| Crystal | Space group | System | Method | Remark | Result |
|---|---|---|---|---|---|
| rutile germania | P4_2/mnm | interstitial Cu (Cu(i)) diffusion, path: the lowest for long-range travel along one line, charge +2 | DFT (r2SCAN) | the supercell may bias an open shell's anisotropy; not checked against measurements | ΔP_min, lowest principal value of the transition-state elastic dipole tensor less the orientational average of the ground-state one (P > 0 for expansion) -0.8 eV; second-largest eigenvalue of the migration dipole tensor P_sad − ⟨P_gs⟩, ground state averaged over its orientations, positive sign for dilation 1.0 eV; highest principal value of the activation elastic dipole tensor (saddle point minus orientation-averaged ground state, positive for expansion) 1.0 eV |
| 4H-silicon carbide | - | interstitial Ti (Ti(i)), net spin 0 μB at charge +4 and 1 μB at charge +3 | hybrid DFT (HSE06) | an unsure charge correction | total mass-weighted distortion ΔQ (+4/+3) 1.17 amu^½ Å; maximum displacement of any atom between the q = +4 and q = +3 geometries 0.12 Å |
| gas-phase fragmentation of AlCl2(OH)⁺ to Cl⁺ and neutral AlCl(OH) | - | - | ωB97M-V//ωB97X-D3(BJ) | not checked against measurements | dissociation energy at 0 K 6.88 eV |
| gaseous Te(CF3)2 | - | name: bis(trifluoromethyl)tellurium | B2GP-PLYP-D3(BJ)//ωB97X-D3(BJ) | not checked against measurements | ionization energy without geometry relaxation 9.64 eV; IP_ad 9.35 eV; vertical electron affinity 0.29 eV; electron affinity E(optimized neutral) − E(optimized anion) 1.23 eV; anion VDE 3.06 eV |
| AlI4* → AlI3* + I* on Al/Sc-terminated Al3Sc(111) | - | - | rev-vdW-DF2 | this method missed its lab check; further bonds break past the saddle | barrier height from the adsorbed reactant to the transition state 0.17 eV |
| Co(0001) (clean surface) | - | F atom (in F5Mo; bonded to Mo) of reacted MoF6 (split into F5Mo (on Co) and F (on Co)), coverage 1.19 per nm² | PBEsol ΔSCF on r²SCAN+rVV10 geometries | its lab check passed, but had no case like this; other products may be lower | Fermi-referenced F 1s XPS binding energy calibrated to a single measured peak 683.70 eV |
| oxygen interstitial (O_i) in a-In-Ga-Zn-O with In:Ga:Zn = 3:1:2 | - | at a site where it rests at charge 0 as a peroxide ion, with O bonded to Ga at 1.86 Å, In at 2.27 Å, and O bonded to Zn at 2.02 Å, In at 2.32 Å | HISS | a learned potential made the glass; not checked against measurements, and a related check on crystals missed; a single hole may be bound too weakly; one site in one model | effective U parameter (correlation energy) -1.01 eV |
| Ni1 P1 Y1 | P6_3/mmc | r2SCAN structure | PBEsol + Boltzmann transport with a constant relaxation time | the same calculation in r2SCAN missed its lab check on Hall coefficients for a constant mean free path | low-field Hall coefficient R_0 for H ∥ a at T = 295 K -0.983 ×10⁻¹⁰ m³/C; low-field ordinary Hall coefficient R_H at 295 K for B ∥ c 8.38 ×10⁻¹⁰ m³/C; directional mean of the ordinary Hall coefficient for ω_cτ ≪ 1 at 295 K (R_H < 0 for electrons) 2.14 ×10⁻¹⁰ m³/C |
| gaseous Os(OH)3⁺ | - | triplet, cation of: trihydroxoosmium | B2GP-PLYP-D3(BJ)//ωB97X-D3(BJ) | the singlet is spin-contaminated, so the true gap is probably about twice this | electronic energy of the singlet state with respect to the triplet state 0.39 eV |
| TiSi2 (titanium disilicide) | Cmcm | vacancy-mediated Si self-diffusion jump, 2.51 Å jump with fractional vector 0.5, 0, 0.5, from the 4c Si site whose nearest neighbor is Si at 2.51 Å to an equivalent one | LAK + a wind-force scattering model | the same calculation in r2SCAN missed its lab check; the scattering model may not suit this case; its sign is often wrong in transition metals | wind effective valence times resistivity, K, with the current parallel to the atomic jump (negative sign for a wind force along the electron flow) -147 micro-ohm cm |
| O adsorbed on clean W(110), coverage 10.6 nm⁻² | - | 0.85 nm² cell | rev-vdW-DF2//r²SCAN+rVV10 | r2SCAN+rVV10 missed its lab check on level shifts | work function (WF) 5.79 eV; work function shift with respect to the unmodified surface 0.79 eV |
| pristine TiN(100) | - | O atom (bonded to H and C, and to Ti of the surface) of intact adsorbed tBuCOOH, coverage 0.86 per nm² | r²SCAN on r²SCAN+rVV10 geometries | at best metastable, as a reacted form is lower | ground-state Bader charge of O -1.16 e; final-state partial charge on O from Bader analysis, including the charge of the core hole -1.02 e; ΔN_Bader of the adsorbate (core-hole state minus ground state, overestimates charge transfer) 0.55 |
| OH-terminated α-cristobalite SiO2(101) (4.9 single silanols/nm²) | - | etch step (*NH)(*O)2SiF + HF(g) + H2O(g) → (*O)2SiF2···*NH2 + H2O(g) (HF adding across the Si-N back bond, with H2O as the proton's relay; NH in place of one of the site's O neighbours), 1.63 nm² cell | rev-vdW-DF2//r²SCAN+rVV10 | not checked against measurements | coadsorption energy of the two molecules before reaction (negative = bound) -1.15 eV; energy change of reaction, separated reactants to products after desorption -0.43 eV; reaction energy from the separated reactants to the adsorbed products, before desorption -0.88 eV; desorption energy of the gaseous reaction product 0.45 eV |
| InGaZnO4 (IGZO) | P2/m | O-H pair (O(i)–H(i)), Ga and Zn ordered in rows, charge +1, C1 symmetry, atom: the defect's H, with 1 O as neighbours | DFT (r2SCAN) | - | on-site force constant along the stiffest axis (all other atoms fixed) 37.9 eV/Å²; on-site force constant along the intermediate principal axis (all other atoms fixed) 3.94 eV/Å²; on-site force constant along the softest direction (all other atoms fixed) 3.19 eV/Å²; decrease in harmonic zero-point energy on replacing hydrogen with deuterium 91 meV |
| wurtzite GaN | P63mc | La on Ga's site | DD-RSH-CAM | less sure for a partly filled d or f shell | donor level (1+/0) above E_v 0.47 eV; donor ionization energy (1+/0) 3.17 eV |
| gaseous SiMeBr3 | - | name: tribromo(methyl)silane | binary-encounter-Bethe (BEB) theory on Hartree-Fock orbitals with an ωB97M-V threshold | not checked against measurements | rate coefficient for ionization by electron impact (Maxwell–Boltzmann distribution, k_BT_e = 2 eV) 3.6e-16 m³/s; rate coefficient for ionization by electron impact (Maxwell–Boltzmann distribution, k_BT_e = 3 eV) 3.4e-15 m³/s; rate coefficient for ionization by electron impact (Maxwell–Boltzmann distribution, k_BT_e = 5 eV) 2.4e-14 m³/s; rate coefficient for ionization by electron impact (Maxwell–Boltzmann distribution, k_BT_e = 10 eV) 1.2e-13 m³/s |